First-principles data

formula	space group	case	theory	result
dhcp aluminum	-	+2.25% biaxial strain in the (0001) plane, other dimensions held	DFT-PBEsol	mean density of states in a window of roughly ±0.2 eV centred on EF 0.407 states/eV per atom; avg. Fermi velocity vF 12.91 10⁵ m/s; E(ε) − E(0) 9.771 meV atom⁻¹; direction-averaged in-plane stress σip (positive for tension) 3.857 GPa
In4SbSe3	I4/mmm	+1% biaxial strain in the (001) plane	DFT-r2SCAN	mean density of states in a window of roughly ±0.2 eV centred on EF 0.355 states/eV per atom; E(ε) − E(0) 1.531 meV atom⁻¹; direction-averaged in-plane stress σip (positive for tension) 1.003 GPa